Task: estimate the r2SCAN result for an O atom (bonded to 2 In and 2 Ga; 3.65 Å from the defect) at an O vacancy (charge +2; the missing O was bonded to 1 In and 2 Ga; nearest metals Ga at 2.1 Å, In at 2.1 Å, Ga at 2.2 Å, Ga at 2.6 Å and Ga at 3.4 Å) in non-crystalline In-Ga oxide of metal composition In:Ga = 1:2 (remark: not checked against measurements; a learned potential made the glass; without the cell's charged background, about 0.2 eV higher per unit of positive charge; with the core hole its sign may differ).
Answer: initial-state O 1s binding-energy shift (relative to its element's mean in the defect-free film) 0.20 eV and initial-state O 1s binding-energy shift (relative to the same atom without the defect) 0.08 eV

Q: What does r2SCAN give for an O atom (bonded to 2 In, 1 Ga and 1 Zn; 2.82 Å from the defect) at interstitial H (charge -1; as a hydroxyl; nearest metals Zn at 2.3 Å, In at 2.4 Å, In at 2.5 Å, In at 3.0 Å and In at 3.2 Å) in amorphous In-Ga-Zn oxide (In:Ga:Zn = 3:1:1) (remark: not checked against measurements; a learned potential made the glass; it may ionize in a larger cell; metals trap two of the electrons, and in HSE06 such forms are almost never as stable as charge +1; without the cell's charged background, about 0.2 eV higher per unit of positive charge; with the core hole its sign may differ)?
A: The initial-state O 1s binding-energy shift (relative to its element's mean in the defect-free film) is -0.14 eV and the initial-state O 1s binding-energy shift (relative to the same atom without the defect) is -0.08 eV.